DFT-HSE06 predicts that C8H7KS2 [P2_1/c, #14] has a calculated least direct gap of 2.77 eV and a calculated band gap with spin-orbit coupling of 2.74 eV.